Relaxed structures from a DFT study of Ti at the Σ5 (210)[001] symmetric tilt grain boundary in bcc W

They can include metastable forms and reference structures, such as a clean host or a free molecule. Learned potentials proposed many of the starting structures, and made any amorphous part.

A periodic cell (1 Ti and 145 W atoms), relaxed in r2SCAN with the first 21 atoms held:
146
Lattice="12.676 0 0 0 7.0861 0 0 0 26.4684" pbc="T T T"
W 3.169 1.642 0
W 10.769 1.749 0.143
W 0.669 1.755 0.319
W 5.544 4.136 1.034
W 2.366 4.169 1.057
W 8.754 4.179 1.052
W 11.907 4.211 1.064
W 7.132 6.47 1.429
W 4.016 6.428 1.463
W 10.299 6.393 1.517
W 0.834 6.362 1.565
W 5.504 6.362 24.903
W 2.322 6.428 25.006
W 8.715 6.393 24.951
W 11.882 6.47 25.039
W 0.794 4.136 25.435
W 3.972 4.169 25.412
W 7.107 4.211 25.404
W 10.26 4.179 25.416
W 5.669 1.755 26.15
W 8.245 1.749 26.325
W 5.564 1.444 2.298
W 8.79 1.416 2.397
W 2.385 1.395 2.487
W 11.905 1.384 2.526
W 0.802 3.532 3.139
W 3.968 3.546 3.106
W 7.162 3.549 3.093
W 10.34 3.546 3.123
W 5.572 5.702 3.706
W 8.738 5.695 3.749
W 2.4 5.681 3.773
W 11.906 5.678 3.788
W 0.814 0.695 4.534
W 3.993 0.699 4.484
W 7.151 0.706 4.461
W 10.315 0.699 4.513
W 2.399 2.834 5.242
W 5.568 2.84 5.186
W 8.738 2.837 5.212
W 11.905 2.841 5.265
W 0.814 4.967 5.918
W 3.984 4.966 5.882
W 7.152 4.97 5.869
W 10.32 4.97 5.905
W 5.569 0.006 6.582
W 8.73 0.003 6.615
W 2.403 7.084 6.639
W 11.905 7.083 6.656
W 3.983 2.119 7.328
W 7.149 2.123 7.314
W 0.814 2.117 7.365
W 10.317 2.12 7.353
W 2.399 4.25 8.024
W 5.566 4.252 7.988
W 8.734 4.252 7.997
W 11.904 4.25 8.051
W 3.977 6.391 8.718
W 7.151 6.396 8.699
W 0.808 6.382 8.774
W 10.329 6.387 8.755
W 2.399 1.404 9.495
W 5.565 1.399 9.463
W 8.727 1.412 9.473
W 11.904 1.388 9.529
W 0.816 3.54 10.139
W 3.99 3.539 10.104
W 10.304 3.542 10.129
W 7.135 3.553 10.091
Ti 5.542 5.696 10.71
W 8.708 5.692 10.75
W 2.445 5.68 10.827
W 11.896 5.648 10.938
W 3.931 0.711 11.731
W 7.177 0.73 11.694
W 0.782 0.627 11.803
W 10.352 0.661 11.774
W 2.41 2.922 12.185
W 5.562 2.896 12.171
W 8.702 2.921 12.178
W 11.881 2.957 12.202
W 6.984 5.338 12.914
W 4.407 5.367 13.069
W 9.48 5.459 13.242
W 1.884 5.369 13.363
W 11.985 5.338 13.547
W 0.77 2.887 14.297
W 3.926 2.93 14.282
W 10.308 2.923 14.289
W 7.133 2.957 14.265
W 5.546 0.634 14.661
W 2.383 0.7 14.744
W 8.664 0.67 14.699
W 11.85 0.731 14.792
W 7.117 5.651 15.526
W 3.898 5.672 15.615
W 0.773 5.71 15.749
W 10.29 5.695 15.72
W 5.519 3.541 16.326
W 8.709 3.544 16.341
W 2.338 3.547 16.355
W 11.873 3.562 16.371
W 7.104 1.388 16.939
W 0.769 1.414 17.017
W 3.939 1.395 16.971
W 10.279 1.41 17
W 2.36 6.393 17.741
W 5.524 6.385 17.691
W 8.684 6.391 17.715
W 11.863 6.396 17.765
W 3.937 4.253 18.438
W 7.108 4.252 18.416
W 0.77 4.252 18.493
W 10.279 4.254 18.474
W 2.354 2.122 19.133
W 5.523 2.12 19.104
W 8.692 2.123 19.117
W 11.861 2.124 19.149
W 3.938 0.001 19.834
W 7.107 7.085 19.812
W 0.769 0.009 19.885
W 10.277 0.007 19.863
W 5.523 4.97 20.549
W 2.355 4.971 20.582
W 8.693 4.973 20.565
W 11.862 4.974 20.596
W 3.939 2.84 21.226
W 7.107 2.842 21.205
W 0.768 2.843 21.283
W 10.273 2.842 21.259
W 5.523 0.698 21.932
W 2.345 0.704 21.983
W 8.696 0.702 21.955
W 11.862 0.71 22.009
W 3.94 5.684 22.7
W 7.107 5.679 22.68
W 10.276 5.696 22.726
W 0.768 5.706 22.761
W 5.536 3.532 23.329
W 8.675 3.546 23.345
W 2.369 3.549 23.362
W 11.854 3.552 23.375
W 7.108 1.382 23.945
W 3.953 1.399 23.981
W 10.225 1.417 24.072
W 0.775 1.445 24.172

A slab (1 Ti and 145 W atoms), relaxed in r2SCAN with the first 21 atoms held:
146
Lattice="12.676 0 0 0 7.0861 0 0 0 38.6" pbc="T T F"
W 5.509 6.376 17.733
W 2.324 6.441 17.822
W 8.72 6.402 17.778
W 11.882 6.481 17.849
W 0.792 4.147 18.247
W 3.969 4.187 18.225
W 7.107 4.219 18.223
W 10.26 4.182 18.231
W 5.672 1.766 18.973
W 8.247 1.747 19.135
W 3.168 1.678 19.284
W 10.762 1.746 19.426
W 0.662 1.762 19.589
W 5.533 4.149 20.318
W 2.357 4.187 20.337
W 8.745 4.184 20.334
W 11.898 4.22 20.34
W 4.002 6.439 20.74
W 7.122 6.482 20.714
W 0.82 6.38 20.831
W 10.286 6.406 20.784
W 2.315 4.889 6.497
W 11.898 4.89 6.499
W 0.768 2.866 7.104
W 3.87 2.884 7.123
W 10.345 2.884 7.125
W 7.111 2.754 7.166
W 2.369 0.749 7.742
W 5.526 0.806 7.741
W 8.691 0.805 7.743
W 11.845 0.751 7.747
W 0.769 5.676 8.385
W 3.94 5.685 8.372
W 10.276 5.684 8.376
W 7.108 5.755 8.456
W 5.527 3.578 9.097
W 8.689 3.577 9.101
W 2.354 3.546 9.158
W 11.86 3.548 9.161
W 0.769 1.401 9.836
W 3.947 1.423 9.826
W 7.109 1.433 9.846
W 10.268 1.423 9.831
W 5.532 6.385 10.514
W 8.686 6.385 10.517
W 2.364 6.38 10.55
W 11.849 6.381 10.556
W 3.946 4.268 11.245
W 0.768 4.273 11.271
W 7.109 4.263 11.25
W 10.27 4.268 11.254
W 5.521 2.14 11.943
W 8.697 2.141 11.949
W 2.348 2.137 11.965
W 11.865 2.139 11.97
W 7.112 0.011 12.647
W 0.766 0.019 12.688
W 3.929 0.014 12.656
W 10.286 0.017 12.669
W 2.349 4.984 13.394
W 5.522 4.989 13.37
W 8.697 4.989 13.38
W 11.864 4.985 13.402
W 3.936 2.859 14.046
W 7.109 2.859 14.031
W 0.768 2.858 14.087
W 10.279 2.86 14.067
W 2.342 0.714 14.797
W 5.521 0.712 14.758
W 8.703 0.715 14.775
W 11.864 0.719 14.816
W 3.937 5.699 15.516
W 7.11 5.696 15.503
W 10.28 5.709 15.537
W 0.767 5.718 15.569
W 5.536 3.55 16.149
W 2.37 3.56 16.175
W 8.675 3.562 16.161
W 11.854 3.561 16.184
W 3.956 1.411 16.801
W 7.11 1.4 16.758
W 10.23 1.431 16.883
W 0.779 1.456 16.978
W 5.547 1.457 21.582
W 8.775 1.432 21.677
W 2.374 1.414 21.764
W 11.896 1.403 21.804
W 0.793 3.549 22.413
W 3.957 3.565 22.393
W 7.148 3.56 22.375
W 10.329 3.563 22.405
W 2.39 5.702 23.045
W 5.56 5.72 22.994
W 8.724 5.71 23.025
W 11.896 5.697 23.058
W 7.14 0.722 23.748
W 0.807 0.716 23.809
W 3.985 0.716 23.764
W 10.303 0.714 23.786
W 2.391 2.861 24.518
W 5.56 2.86 24.475
W 8.726 2.86 24.493
W 11.896 2.863 24.534
W 0.806 4.988 25.188
W 3.979 4.989 25.177
W 7.14 4.984 25.154
W 10.307 4.991 25.187
W 2.398 0.016 25.907
W 5.564 0.02 25.876
W 8.717 0.019 25.89
W 11.893 0.016 25.917
W 0.807 2.145 26.627
W 3.98 2.134 26.602
W 7.141 2.148 26.599
W 10.305 2.134 26.609
W 2.39 4.27 27.312
W 5.559 4.272 27.293
W 8.724 4.273 27.299
W 11.898 4.27 27.319
W 0.806 6.382 28.04
W 3.972 6.388 28.036
W 7.14 6.387 27.983
W 10.313 6.389 28.043
W 2.386 1.428 28.74
W 5.559 1.417 28.731
W 8.724 1.418 28.735
W 11.902 1.428 28.745
W 3.976 3.55 29.405
W 10.31 3.549 29.41
W 7.142 3.57 29.427
W 0.806 3.591 29.454
W 2.378 5.704 30.174
W 5.556 5.691 30.157
W 8.729 5.691 30.16
W 11.908 5.704 30.177
W 7.144 0.726 30.816
W 0.804 0.808 30.814
W 3.963 0.797 30.848
W 10.322 0.797 30.856
W 2.43 2.882 31.447
W 11.857 2.882 31.45
W 5.573 2.855 31.473
W 8.712 2.855 31.476
W 4.048 4.892 32.043
W 10.24 4.892 32.046
Ti 7.14 4.945 32.198

A slab (1 Ti and 146 W atoms), relaxed in r2SCAN with the first 21 atoms held:
147
Lattice="12.676 0 0 0 7.0861 0 0 0 38.6" pbc="T T F"
W 5.509 6.376 17.733
W 2.324 6.441 17.822
W 8.72 6.402 17.778
W 11.882 6.481 17.849
W 0.792 4.147 18.247
W 3.969 4.187 18.225
W 7.107 4.219 18.223
W 10.26 4.182 18.231
W 5.672 1.766 18.973
W 8.247 1.747 19.135
W 3.168 1.678 19.284
W 10.762 1.746 19.426
W 0.662 1.762 19.589
W 5.533 4.149 20.318
W 2.357 4.187 20.337
W 8.745 4.184 20.334
W 11.898 4.22 20.34
W 4.002 6.439 20.74
W 7.122 6.482 20.714
W 0.82 6.38 20.831
W 10.286 6.406 20.784
W 2.315 4.889 6.497
W 11.898 4.89 6.499
W 0.768 2.866 7.104
W 3.87 2.884 7.123
W 10.344 2.884 7.126
W 7.11 2.754 7.166
W 2.369 0.749 7.742
W 5.526 0.806 7.741
W 8.691 0.805 7.744
W 11.845 0.751 7.747
W 0.768 5.676 8.385
W 3.94 5.685 8.372
W 10.276 5.684 8.377
W 7.108 5.755 8.456
W 5.527 3.578 9.097
W 8.689 3.577 9.101
W 2.353 3.546 9.158
W 11.86 3.548 9.161
W 0.768 1.401 9.836
W 3.947 1.423 9.826
W 7.109 1.433 9.847
W 10.268 1.423 9.831
W 5.531 6.385 10.514
W 8.686 6.385 10.517
W 2.364 6.38 10.55
W 11.849 6.381 10.556
W 3.946 4.268 11.245
W 0.768 4.273 11.271
W 7.109 4.263 11.251
W 10.269 4.268 11.254
W 5.521 2.14 11.943
W 8.697 2.141 11.949
W 2.347 2.137 11.965
W 11.865 2.139 11.97
W 7.112 0.011 12.647
W 0.765 0.019 12.689
W 3.929 0.014 12.656
W 10.286 0.017 12.669
W 2.348 4.984 13.394
W 5.522 4.989 13.37
W 8.697 4.989 13.38
W 11.864 4.985 13.402
W 3.935 2.859 14.046
W 7.109 2.859 14.032
W 0.768 2.859 14.088
W 10.279 2.86 14.067
W 2.342 0.714 14.797
W 5.521 0.712 14.758
W 8.703 0.714 14.775
W 11.864 0.719 14.816
W 3.937 5.699 15.516
W 7.11 5.696 15.503
W 10.28 5.709 15.537
W 0.767 5.718 15.569
W 5.536 3.55 16.15
W 2.37 3.559 16.175
W 8.675 3.562 16.162
W 11.854 3.561 16.184
W 3.955 1.411 16.801
W 7.11 1.4 16.758
W 10.23 1.431 16.882
W 0.779 1.456 16.979
W 5.549 1.457 21.583
W 8.774 1.432 21.678
W 2.374 1.413 21.762
W 11.895 1.401 21.802
W 0.793 3.549 22.413
W 3.959 3.561 22.39
W 7.148 3.561 22.378
W 10.328 3.561 22.403
W 2.392 5.701 23.045
W 5.562 5.719 22.99
W 8.722 5.71 23.022
W 11.894 5.697 23.058
W 7.14 0.722 23.747
W 0.807 0.714 23.806
W 3.987 0.715 23.765
W 10.301 0.714 23.787
W 2.393 2.859 24.516
W 5.56 2.861 24.474
W 8.724 2.86 24.493
W 11.894 2.862 24.531
W 0.806 4.987 25.188
W 3.978 4.985 25.172
W 7.14 4.984 25.161
W 10.308 4.987 25.183
W 2.398 0.017 25.906
W 5.562 0.02 25.876
W 8.718 0.019 25.891
W 11.893 0.017 25.916
W 0.807 2.144 26.621
W 3.979 2.136 26.604
W 7.141 2.139 26.601
W 10.306 2.136 26.611
W 2.392 4.271 27.309
W 5.558 4.267 27.296
W 8.725 4.269 27.302
W 11.896 4.271 27.317
W 0.806 6.386 28.02
W 3.972 6.382 28.019
W 7.141 6.378 28.011
W 10.314 6.383 28.027
W 2.391 1.426 28.745
W 5.556 1.415 28.743
W 8.727 1.416 28.747
W 11.898 1.426 28.752
W 3.975 3.547 29.406
W 10.31 3.546 29.411
W 0.805 3.58 29.45
W 7.142 3.551 29.404
W 2.393 5.707 30.162
W 5.562 5.691 30.175
W 8.722 5.691 30.177
W 11.892 5.707 30.167
W 0.802 0.762 30.829
W 3.964 0.782 30.842
W 7.143 0.765 30.823
W 10.321 0.782 30.851
W 2.4 2.882 31.496
W 5.572 2.889 31.498
W 8.712 2.89 31.502
W 11.886 2.882 31.498
W 3.964 4.857 32.067
W 7.139 4.876 32.083
W 10.321 4.859 32.07
Ti 0.807 5.006 32.198

A slab (1 Ti and 145 W atoms), relaxed in r2SCAN with the first 21 atoms held:
146
Lattice="12.676 0 0 0 7.0861 0 0 0 38.6" pbc="T T F"
W 5.509 6.376 17.733
W 2.324 6.441 17.822
W 8.72 6.402 17.778
W 11.882 6.481 17.849
W 0.792 4.147 18.247
W 3.969 4.187 18.225
W 7.107 4.219 18.223
W 10.26 4.182 18.231
W 5.672 1.766 18.973
W 8.247 1.747 19.135
W 3.168 1.678 19.284
W 10.762 1.746 19.426
W 0.662 1.762 19.589
W 5.533 4.149 20.318
W 2.357 4.187 20.337
W 8.745 4.184 20.334
W 11.898 4.22 20.34
W 4.002 6.439 20.74
W 7.122 6.482 20.714
W 0.82 6.38 20.831
W 10.286 6.406 20.784
W 2.309 4.887 6.499
W 11.904 4.887 6.5
W 0.769 2.856 7.104
W 3.872 2.867 7.146
Ti 7.111 2.859 7.075
W 10.343 2.868 7.149
W 2.351 0.742 7.731
W 11.863 0.744 7.737
W 5.498 0.778 7.76
W 8.719 0.778 7.763
W 0.769 5.667 8.391
W 3.945 5.699 8.364
W 10.272 5.699 8.368
W 7.109 5.744 8.455
W 5.522 3.588 9.113
W 8.696 3.588 9.117
W 2.351 3.536 9.16
W 11.864 3.537 9.163
W 0.769 1.398 9.839
W 3.95 1.416 9.828
W 10.267 1.416 9.834
W 7.109 1.455 9.808
W 2.367 6.376 10.549
W 5.534 6.388 10.523
W 8.684 6.388 10.526
W 11.847 6.377 10.554
W 3.952 4.268 11.241
W 7.11 4.266 11.25
W 10.264 4.268 11.249
W 0.768 4.27 11.274
W 5.523 2.139 11.944
W 2.349 2.133 11.967
W 8.696 2.139 11.95
W 11.865 2.135 11.972
W 7.112 0.015 12.643
W 0.766 0.017 12.688
W 3.93 0.01 12.656
W 10.286 0.013 12.669
W 2.349 4.982 13.396
W 5.523 4.987 13.37
W 8.696 4.988 13.38
W 11.864 4.983 13.403
W 3.938 2.858 14.042
W 7.109 2.859 14.031
W 0.768 2.855 14.089
W 10.278 2.859 14.063
W 2.342 0.713 14.798
W 5.521 0.712 14.758
W 8.703 0.714 14.775
W 11.864 0.718 14.817
W 3.937 5.698 15.517
W 7.11 5.696 15.502
W 10.281 5.708 15.538
W 0.767 5.716 15.568
W 5.537 3.551 16.149
W 2.37 3.558 16.177
W 8.675 3.562 16.161
W 11.855 3.56 16.186
W 3.957 1.411 16.801
W 7.11 1.399 16.759
W 10.229 1.431 16.882
W 0.78 1.454 16.98
W 5.547 1.457 21.583
W 8.775 1.432 21.678
W 2.373 1.414 21.764
W 11.896 1.402 21.804
W 0.793 3.55 22.413
W 3.957 3.564 22.39
W 7.148 3.56 22.375
W 10.329 3.563 22.403
W 2.391 5.702 23.046
W 5.56 5.719 22.993
W 8.724 5.71 23.025
W 11.895 5.698 23.059
W 7.14 0.72 23.747
W 0.807 0.716 23.808
W 3.986 0.716 23.764
W 10.302 0.714 23.786
W 2.392 2.861 24.519
W 5.559 2.86 24.475
W 8.725 2.859 24.493
W 11.895 2.863 24.534
W 0.806 4.989 25.188
W 3.978 4.988 25.173
W 7.14 4.981 25.154
W 10.308 4.99 25.184
W 2.397 0.017 25.909
W 5.563 0.019 25.876
W 8.717 0.018 25.89
W 11.894 0.017 25.918
W 0.806 2.146 26.627
W 3.979 2.136 26.605
W 7.141 2.141 26.594
W 10.305 2.136 26.611
W 2.387 4.272 27.313
W 5.557 4.27 27.294
W 8.725 4.271 27.3
W 11.9 4.271 27.319
W 0.806 6.385 28.035
W 3.965 6.384 28.03
W 7.14 6.382 27.98
W 10.319 6.385 28.038
W 2.384 1.431 28.742
W 5.556 1.407 28.736
W 8.726 1.408 28.741
W 11.903 1.431 28.747
W 7.141 3.541 29.397
W 3.974 3.551 29.416
W 10.311 3.55 29.42
W 0.805 3.595 29.459
W 2.375 5.715 30.174
W 5.562 5.681 30.166
W 8.722 5.682 30.168
W 11.91 5.714 30.177
W 7.143 0.742 30.817
W 0.803 0.821 30.815
W 3.944 0.768 30.846
W 10.339 0.767 30.853
W 2.448 2.905 31.448
W 5.578 2.87 31.483
W 8.705 2.871 31.486
W 11.838 2.905 31.451
W 7.14 4.799 32.107
W 4.056 4.939 32.058
W 10.23 4.94 32.061

A slab (1 Ti and 145 W atoms), relaxed in r2SCAN with the first 21 atoms held:
146
Lattice="12.676 0 0 0 7.0861 0 0 0 38.6" pbc="T T F"
W 5.509 6.376 17.733
W 2.324 6.441 17.822
W 8.72 6.402 17.778
W 11.882 6.481 17.849
W 0.792 4.147 18.247
W 3.969 4.187 18.225
W 7.107 4.219 18.223
W 10.26 4.182 18.231
W 5.672 1.766 18.973
W 8.247 1.747 19.135
W 3.168 1.678 19.284
W 10.762 1.746 19.426
W 0.662 1.762 19.589
W 5.533 4.149 20.318
W 2.357 4.187 20.337
W 8.745 4.184 20.334
W 11.898 4.22 20.34
W 4.002 6.439 20.74
W 7.122 6.482 20.714
W 0.82 6.38 20.831
W 10.286 6.406 20.784
W 2.315 4.889 6.498
W 11.898 4.89 6.499
W 0.768 2.866 7.104
W 3.87 2.884 7.123
W 10.344 2.884 7.126
W 7.111 2.753 7.166
W 2.369 0.749 7.742
W 5.526 0.806 7.741
W 8.691 0.805 7.744
W 11.845 0.75 7.747
W 0.769 5.676 8.386
W 3.94 5.684 8.373
W 10.276 5.684 8.377
W 7.108 5.755 8.456
W 5.527 3.578 9.097
W 8.689 3.577 9.101
W 2.354 3.546 9.159
W 11.861 3.547 9.162
W 0.769 1.4 9.837
W 3.947 1.423 9.826
W 7.109 1.433 9.847
W 10.268 1.423 9.831
W 5.532 6.385 10.514
W 8.686 6.384 10.518
W 2.364 6.38 10.551
W 11.849 6.38 10.556
W 3.946 4.268 11.245
W 0.768 4.273 11.271
W 7.109 4.262 11.251
W 10.27 4.268 11.254
W 5.522 2.14 11.943
W 8.697 2.14 11.949
W 2.348 2.136 11.966
W 11.865 2.138 11.97
W 7.112 0.011 12.647
W 0.766 0.018 12.689
W 3.929 0.014 12.656
W 10.286 0.016 12.669
W 2.349 4.984 13.395
W 5.522 4.988 13.37
W 8.697 4.989 13.38
W 11.864 4.984 13.402
W 3.936 2.859 14.046
W 7.109 2.859 14.032
W 0.768 2.858 14.088
W 10.279 2.86 14.067
W 2.342 0.714 14.797
W 5.521 0.712 14.758
W 8.703 0.714 14.775
W 11.864 0.719 14.816
W 3.937 5.699 15.517
W 7.11 5.696 15.503
W 10.28 5.709 15.538
W 0.767 5.718 15.569
W 5.536 3.55 16.15
W 2.37 3.56 16.175
W 8.676 3.562 16.161
W 11.854 3.561 16.184
W 3.955 1.411 16.802
W 7.11 1.4 16.758
W 10.23 1.431 16.883
W 0.779 1.456 16.979
W 5.548 1.457 21.583
W 8.775 1.431 21.678
W 2.375 1.413 21.763
W 11.896 1.402 21.803
W 0.793 3.55 22.414
W 3.958 3.563 22.391
W 7.148 3.559 22.377
W 10.329 3.562 22.403
W 2.392 5.701 23.045
W 5.561 5.718 22.993
W 8.724 5.709 23.025
W 11.895 5.697 23.058
W 7.14 0.719 23.748
W 0.807 0.715 23.807
W 3.987 0.717 23.768
W 10.302 0.715 23.789
W 2.393 2.86 24.517
W 5.561 2.858 24.477
W 8.725 2.857 24.495
W 11.895 2.863 24.532
W 0.807 4.989 25.186
W 3.979 4.985 25.173
W 7.14 4.981 25.158
W 10.307 4.987 25.184
W 2.398 0.016 25.906
W 5.565 0.016 25.878
W 8.716 0.015 25.892
W 11.893 0.016 25.916
W 0.807 2.146 26.625
W 3.986 2.136 26.609
W 7.141 2.138 26.595
W 10.299 2.135 26.616
W 2.391 4.271 27.308
W 5.562 4.27 27.291
W 8.722 4.271 27.297
W 11.898 4.271 27.315
W 0.806 6.387 28.029
W 3.966 6.386 28.024
W 7.141 6.395 28.006
W 10.32 6.386 28.032
W 2.381 1.432 28.739
W 5.553 1.411 28.741
W 8.732 1.411 28.746
W 11.907 1.433 28.744
W 7.143 3.518 29.405
W 0.806 3.6 29.45
W 3.975 3.56 29.412
W 10.311 3.559 29.416
W 5.558 5.671 30.147
W 8.728 5.672 30.15
W 2.374 5.717 30.167
W 11.913 5.717 30.17
W 0.805 0.824 30.81
W 3.953 0.786 30.832
W 10.334 0.786 30.839
Ti 7.143 0.711 30.966
W 2.429 2.908 31.445
W 11.86 2.908 31.448
W 5.54 2.901 31.503
W 8.745 2.902 31.506
W 4.048 4.943 32.046
W 10.241 4.942 32.049
W 7.142 4.772 32.097
